Simulation summary

compound, space group, functional, result
YAu3Si2, No. 12, r2SCAN meta-GGA, interband contribution to ε_2 at 3 eV 13; interband contribution to ε_2 at 5 eV 8.3
Pt2Cu2Ge, No. 166, r2SCAN meta-GGA, interband contribution to ε_2 at 0.5 eV 13; interband contribution to ε_2 at 0.75 eV 28; interband contribution to ε_2 at 1 eV 36; interband contribution to ε_2 at 1.25 eV 23; interband contribution to ε_2 at 1.5 eV 25; interband contribution to ε_2 at 2 eV 14